Computed values

According to HSE06, AgIrS2 [R-3m] has a high-frequency dielectric constant of 8.83, a lowest optical phonon frequency at Γ of 67 1/cm and a highest Γ-point phonon frequency including LO–TO splitting of 420 1/cm.
At the Boltzmann equation in r2SCAN+rVV10 level, Ag3 Au3 Nb2 Te8 [R3m, #160] (temperature: 300) shows an isotropic average of the lattice thermal conductivity tensor at 300 K (Boltzmann transport, r2SCAN meta-GGA) of 1.97 W/(m·K), a smallest principal value of the lattice thermal conductivity tensor at 300 K from the Boltzmann transport equation with r²SCAN of 1.95 W/(m·K), a lattice thermal conductivity anisotropy ratio κ_max/κ_min at 300 K (BTE, r2SCAN) of 1.02, a mean relative spectral width of the phonon modes at 300 K from Boltzmann transport theory at the r²SCAN level of 2.40 % and a fraction of the phonon thermal conductivity carried by interband tunneling at 300 K (r2SCAN BTE) of 2.72 %.
At the r2SCAN+rVV10 level, Cs1 Rb2 Ta1 Te4 [Pnma, #62] (temperature: 300) shows a lattice thermal conductivity κL in the c direction at 300 K from the phonon BTE with the r2SCAN functional of 0.23 W/(m·K).
According to r2SCAN, a (3 2 1)-oriented surface of Bi2 Cu3 La3 Sb2 [I213, #199] (remark: may be polar) has an E_surf of 1.03 J m⁻².
According to r2SCAN+rVV10, for the best-conducting or the mean polarisation, Bi1 Te1 [R-3m, #166] has a lowest plasmon energy (best-conducting or mean polarization) of 5.44 eV.
According to r2SCAN+rVV10, C1 La1 N1 O6 [P-6m2, #187] has a density of 4.15 g/cm3, an energy above the lowest-energy combination of other phases of 24 meV atom⁻¹ and a cohesive energy of 5.52 eV atom⁻¹.
At the r2SCAN+U level, B4 Ni1 O7 [Ama2, #40] (remark: without scattering by spins) shows a κL along a at 300 K (BTE, r2SCAN+U) of 17.34 W/(m·K), a r2SCAN+U phonon thermal conductivity in the b direction at 300 K from the Boltzmann transport equation of 21.62 W/(m·K), a κph ∥ c (300 K, BTE, r2SCAN with Hubbard U) of 24.22 W/(m·K), a lattice thermal conductivity along the most conductive direction at 300 K (BTE, r2SCAN+U) of 24.22 W/(m·K) and a κl,avg (300 K, isotopically pure, BTE, r²SCAN+U) of 21.54 W/(m·K).
According to r2SCAN, CaCuNiO4 [Pnma] has an E_f of -1.56 eV atom⁻¹.
According to r2SCAN+rVV10, Cl6 K1 V1 [R-3, #148] has a maximum acousto-optic figure of merit M2 for longitudinal waves of 509.64 10⁻¹⁵ s³/kg, a Brillouin figure (n⁷p²/ρv)_max of 7015 10⁻⁹ m² s/kg, a pressure coefficient of the mean refractive index of 128.42 10⁻³ per GPa and a stress-optical constant C_max of 150.08 per TPa.
At the r2SCAN level, HfNb14O33 [P-4m2] shows a width of the transparency window above the lowest plasmon of 1.60 eV, a photon-energy span of the hyperbolic band of 1.26 eV, a CIE 1976 a,b chroma of 12, a CIE L* of 37, a colour coordinate a* of 5 and a b* of -10.
According to PBEsol, Co2P [Fm-3m] has an E_f of -0.66 eV atom⁻¹. When Co2P (Pnma) is measured, the formation enthalpy is -45 kcal/mol (298 K).
At the r2SCAN level, Co1 Hf3 [Cmcm, #63] shows a rigidity modulus of 40 GPa and a modulus of elasticity of 108 GPa.
At the r2SCAN level, ZrSi2O6 [P-31m] shows a computed energy band gap of 4.34 eV.
According to r2SCAN, β-RhBi2 has a plasma energy ħω_p (r2SCAN) of 1.77 eV, a 300 K resistivity of 8-nm-wide square nanowires calculated with the r²SCAN functional of 135.3 micro-ohm cm, a phonon-limited resistivity at 77 K from the Ziman formula (r2SCAN) of 12.45 micro-ohm cm, a τ_Drude (300 K, r2SCAN) of 26.1 fs, a r2SCAN phonon-limited TCR at 300 K of 0.344 % per K and a ratio of the largest to the smallest principal resistivity of 2.08.
According to r2SCAN, Cr3 F10 H1 Li13 Mn2 Si10 [P4mm, #99] has a volume of 10.1 Å³ per atom.
According to r2SCAN, Si3 Ta4 W1 [I4/mcm, #140] has a dω/dP of the highest-frequency Γ-point mode of 3.11 cm⁻¹ per GPa, a mode Grüneisen parameter of the highest-frequency zone-center phonon of 1.54, a pressure derivative of the highest Raman-active phonon frequency of 3.11 cm⁻¹ per GPa, a min. mode Gruneisen parameter at Γ (wavenumbers over 50 cm⁻¹) of 1.41, a bulk modulus under hydrostatic pressure of 241 GPa and a maximum zone-center phonon frequency without the nonanalytic correction of 487 1/cm.